First-principles data

cubic boron monoarsenide [F-43m], H interstitial defect, charge state -1, free-carrier scattering neglected, defect concentration 1 × 10²⁰ cm⁻³ by PBEsol (partly with r2SCAN force constants) + T-matrix and Boltzmann transport (remark: the same calculation in r2SCAN missed its lab check on dopants that give free carriers; from a small supercell, whose images affect the defect strongly) -> phonon thermal conductivity at 300 K with mean free paths limited to 20 nm by boundary scattering 19.9 W/m·K, phonon thermal conductivity at 300 K with mean free paths limited to 100 nm by boundary scattering 57.5 W/m·K, phonon thermal conductivity at 300 K with mean free paths limited to 1000 nm by boundary scattering 119 W/m·K
zincblende indium(III) phosphide [F-43m], As at the P position, electrically neutral, 1x10^20 defects/cc by PBEsol (partly with r2SCAN force constants) + T-matrix and Boltzmann transport (remark: the same calculation in r2SCAN missed its lab check) -> κ<sub>lat</sub> at 300 K with the defects modeled as pure mass disorder 39.3 W/m·K, κ<sub>lat</sub> at 300 K with the defect modeled as a pure force-constant perturbation 47.5 W/m·K
boron nitride [F-43m], P interstitial defect, charge state +1, free-carrier scattering neglected by r2SCAN + T-matrix and Boltzmann transport (remark: this method missed its lab check on dopants that give free carriers; the defect's scattering is probably a little low) -> lattice thermal conductivity at 300 K for a defect concentration of 1 × 10¹⁷ cm⁻³ 811 W/m·K, lattice thermal conductivity at 300 K for a defect concentration of 1 × 10¹⁸ cm⁻³ 779 W/m·K, κ<sub>L</sub> at 300 K with 1 × 10¹⁹ defects/cm³ 592 W/m·K, lattice thermal conductivity (LTC) with 1 × 10^20 defects/cm^3 at T = 300 K 247 W/m·K
4H-carborundum, In at the C position, 4H phase, 1×10²⁰ defects/cm³ on C h sites, +1 charge state, spin moment 2 μ<sub>B</sub> each, excluding scattering by free carriers by PBEsol (partly with r2SCAN force constants) + T-matrix and Boltzmann transport (remark: the same calculation in r2SCAN missed its lab check on dopants that give free carriers; the defect's scattering is probably a little low; leaves out scattering by the defect's spin or reorientation; from a small supercell, whose images affect the defect strongly; sensitive to a small gap between the defect's levels) -> κ<sub>lat</sub> perpendicular to c at 300 K 117 W/m·K, lattice thermal conductivity along the c axis at 300 K 108 W/m·K